DFT results

crystal & space group & system & theory & calculated bandgap [eV] & observed \\
\hline
Sr₂CuZn & R3m, rhombohedral & +3.6% uniaxial deformation along [11-20] & HSEsol & 0.0 & - \\
Na3LiSr2Se4 & Cm & - & r²SCAN+rVV10 & 3.2 & - \\
TiWSi₂ & Pmn2₁, orthorhombic & - & r2SCAN meta-GGA & 0.0 & - \\
AsSeCl & C2/m, monoclinic & pressure: 2 GPa & r²SCAN+D3(BJ) & 1.1 & - \\
MgYAg₂Si₂ & P-3m1, trigonal & - & HSE06 hybrid DFT & 0.0 & - \\
Ba3In4O9 & R-3 & - & DFT-LDA & 1.6 & - \\
Sc₂GaN₃ & P3m1, trigonal & at the lattice parameters of In₂GaN₃ & HISS & 4.0 & - \\
Ta₂AlC & R-3m, rhombohedral & - & HSE06 hybrid DFT & 0.0 & Ta2AlC (211 MAX phase, P63/mmc): band gap 0 eV (a metal, no gap) \\